DFT results

formula	method	remark	reaction energy (each species adsorbed separately) [eV]
Langmuir–Hinshelwood step cyclo[C(CH₂CH)CH(O)CHCHCHCH](a) + O(a) → cyclo[C(CHCH)CH(O)CHCHCHCH](a) + OH(a) over Ru(10-11)	rev-vdW-DF2	not checked against measurements	0.00